Si-site-doped SiGe (F-43m) with 3.7×10²⁰ Mn atoms per cm³ (1.56% of that sublattice), ordered-alloy model without spin-orbit coupling, periodic arrangement of neutral dopant atoms, undoped bulk r2SCAN cell dimensions
functional: TASK on r²SCAN geometries
remark: not checked against measurements; its carriers are neither clearly free nor bound
total spin moment per impurity: 3.09 μB
spin magnetic moment at the Mn site: 3.98 μB
magnetic moment on the atoms neighboring Mn: -0.50 μB

Ge-site-doped SiGe (F-43m) with 7.3×10²⁰ Mn atoms per cm³ (3.12% of that sublattice), ordered-alloy model without spin-orbit coupling, periodic arrangement of neutral dopant atoms, undoped bulk r2SCAN cell dimensions
functional: LAK on r²SCAN geometries
remark: not checked against measurements; its carriers are neither clearly free nor bound
total spin moment per impurity: 3 μB
spin magnetic moment at the Mn site: 3.57 μB
magnetic moment on the atoms neighboring Mn: -0.35 μB

InGaZnO4 in the R3m structure with 11.1% Ce occupancy of the Zn positions (dopant density 1.4×10²¹ cm⁻³), Ga and Zn on separate crystal planes, periodically arranged neutral dopants, cell fixed to the undoped r2SCAN one, spin-orbit interaction omitted
functional: TASK on r²SCAN geometries
remark: not checked against measurements
total spin moment per impurity: 0.94 μB
spin magnetic moment at the Ce site: 0.88 μB
magnetic moment on the atoms neighboring Ce: -0.04 μB

hexagonal AlN (P63mc) with C substituting for 6.25% of the Al atoms (3.0×10²¹ cm⁻³), supercell with periodic neutral dopants, lattice constants from r2SCAN for the undoped host, m site, no spin-orbit
functional: HSE06 on r²SCAN geometries
remark: not checked against measurements
total spin moment per impurity: 1 μB
spin magnetic moment at the C site: 0.45 μB
magnetic moment on the atoms neighboring C: 0.09 μB

Zn2SnO4 (P4122):Mo_Zn 6.25%, 1.5×10²¹ cm⁻³, neutral dopant in a periodic supercell, site coordinated by 6 O, undoped r2SCAN lattice parameters, without SOC
functional: r²SCAN
remark: not checked against measurements
total spin moment per impurity: 3.01 μB
spin magnetic moment at the Mo site: 2.50 μB
magnetic moment on the atoms neighboring Mo: 0.13 μB

In2O3 (Ia-3) doped with rhenium to 9.5×10²⁰ cm⁻³ (3.12% of the indium sites), periodically repeated neutral dopants, site with 6 O neighbors and point symmetry -3, r2SCAN lattice constants of the pristine host, no SOC
functional: LAK on r²SCAN geometries
remark: not checked against measurements
total spin moment per impurity: 3.01 μB
spin magnetic moment at the Re site: 2.46 μB
magnetic moment on the atoms neighboring Re: 0.15 μB

hexagonal ZnO (P63mc) with Ti substituting for 6.25% of the Zn atoms (2.6×10²¹ cm⁻³), supercell with periodic neutral dopants, lattice constants from r2SCAN for the undoped host, m site, no spin-orbit
functional: HSE06 on r²SCAN geometries
remark: not checked against measurements; another form is close in energy, and other methods may prefer it; unreliable, as the coarse k-mesh may polarize the carriers falsely
total spin moment per impurity: 1.19 μB
spin magnetic moment at the Ti site: 0.89 μB
magnetic moment on the atoms neighboring Ti: 0.01 μB

4H-SiC (P63mc) with Cd on 2.78% of the C sites (1.3×10²¹ cm⁻³), periodic array of neutral dopants, site beside 4 Si (hexagonal), at the undoped r2SCAN lattice, site symmetry 3m, no spin-orbit coupling
functional: HSE06 on r²SCAN geometries
remark: not checked against measurements; another form is close in energy, and other methods may prefer it
total spin moment per impurity: 0.50 μB
spin magnetic moment at the Cd site: 0.10 μB
magnetic moment on the atoms neighboring Cd: 0.11 μB

AlAs (F-43m) with a substitutional germanium concentration of 1.4×10²¹ cm⁻³ (6.25% of the aluminum sublattice), neutral dopants in a periodic supercell, undoped r2SCAN lattice parameters, without SOC
functional: TASK on r²SCAN geometries
remark: not checked against measurements
total spin moment per impurity: 0.97 μB
spin magnetic moment at the Ge site: 0.21 μB
magnetic moment on the atoms neighboring Ge: 0.26 μB

α-Ga2O3 (R-3c) with W on 1.56% of the Ga sites (6.5×10²⁰ cm⁻³), periodic array of neutral dopants, at the undoped r2SCAN lattice, no spin-orbit coupling
functional: r²SCAN
remark: not checked against measurements
total spin moment per impurity: 2.93 μB
spin magnetic moment at the W site: 2.22 μB
magnetic moment on the atoms neighboring W: 0.13 μB

3C-SiC (F-43m) with Mn on 3.12% of the C sites (1.5×10²¹ cm⁻³), periodic array of neutral dopants, at the undoped r2SCAN lattice, site symmetry m, no spin-orbit coupling
functional: r²SCAN
remark: not checked against measurements; another form is close in energy, and other methods may prefer it
total spin moment per impurity: 1 μB
spin magnetic moment at the Mn site: 1.18 μB
magnetic moment on the atoms neighboring Mn: -0.11 μB

diamond (Fd-3m structure) in which nitrogen substitutes for 3.12% of the carbon atoms (5.5×10²¹ impurities per cubic centimeter), periodically repeated neutral impurity with 3m point symmetry, at the pure host's r2SCAN lattice constants, SOC not included
functional: TASK on r²SCAN geometries
remark: not checked against measurements
total spin moment per impurity: 1 μB
spin magnetic moment at the N site: 0.18 μB
magnetic moment on the atoms neighboring N: 0.43 μB

Pmc21 MgZnO2 doped with 2.6×10^21 cm^-3 Sb on Zn sites (12.5% substitution), long-range-ordered alloy, q = 0 dopant with periodic images, r2SCAN lattice of the undoped host, site point group m, no SOC
functional: TASK on r²SCAN geometries
remark: not checked against measurements; the host is distorted throughout the cell; another form is close in energy, and other methods may prefer it
total spin moment per impurity: 1 μB
spin magnetic moment at the Sb site: 0.41 μB
magnetic moment on the atoms neighboring Sb: 0.21 μB

Tl-doped 3C-SiC (F-43m) with 6.25% of the C sites substituted (3.0×10²¹ cm⁻³), neutral dopants in a periodic supercell, undoped r2SCAN lattice parameters, without SOC
functional: LAK on r²SCAN geometries
remark: not checked against measurements; its carriers are neither clearly free nor bound
total spin moment per impurity: 1.07 μB
spin magnetic moment at the Tl site: 0.26 μB
magnetic moment on the atoms neighboring Tl: 0.17 μB

R3m InGaZnO4 with W substituted for 4% of the In atoms (4.9×10²⁰ cm⁻³), Ga, Zn in separate layers, ordered array of neutral dopants, undoped-host r2SCAN cell, site point group 3m, SOC off
functional: TASK on r²SCAN geometries
remark: not checked against measurements; dopant states pin the Fermi level, so the carrier count is an estimate
total spin moment per impurity: 2.61 μB
spin magnetic moment at the W site: 2.10 μB
magnetic moment on the atoms neighboring W: -0.12 μB

Si-site-doped SiGe (F-43m) with 3.7×10²⁰ V atoms per cm³ (1.56% of that sublattice), ordered-alloy model without spin-orbit coupling, periodic arrangement of neutral dopant atoms, undoped bulk r2SCAN cell dimensions
functional: TASK on r²SCAN geometries
remark: not checked against measurements
total spin moment per impurity: 2.56 μB
spin magnetic moment at the V site: 2.40 μB
magnetic moment on the atoms neighboring V: -0.24 μB

ZnSe (F-43m) with a substitutional indium concentration of 1.4×10²¹ cm⁻³ (6.25% of the zinc sublattice), neutral dopants in a periodic supercell, undoped r2SCAN lattice parameters, without SOC
functional: HSE06 on r²SCAN geometries
remark: not checked against measurements; unreliable, as the coarse k-mesh may polarize the carriers falsely; its carriers are neither clearly free nor bound
total spin moment per impurity: 1 μB
spin magnetic moment at the In site: 0.31 μB
magnetic moment on the atoms neighboring In: 0.36 μB

BAs (F-43m) with a substitutional oxygen concentration of 1.1×10²¹ cm⁻³ (3.12% of the arsenic sublattice), ordered uncharged dopants of point symmetry mm2, r2SCAN-optimized lattice of the undoped material, spin-orbit effects ignored
functional: TASK on r²SCAN geometries
remark: not checked against measurements; another form is close in energy, and other methods may prefer it
total spin moment per impurity: 1 μB
spin magnetic moment at the O site: 0.02 μB
magnetic moment on the atoms neighboring O: 0.45 μB

Al-site-doped AlP (F-43m) with 7.6×10²⁰ Ge atoms per cm³ (3.12% of that sublattice), neutral dopants in a periodic supercell, undoped r2SCAN lattice parameters, without SOC
functional: LAK on r²SCAN geometries
remark: not checked against measurements; dopant states pin the Fermi level, so the carrier count is an estimate
total spin moment per impurity: 0.66 μB
spin magnetic moment at the Ge site: 0.12 μB
magnetic moment on the atoms neighboring Ge: 0.14 μB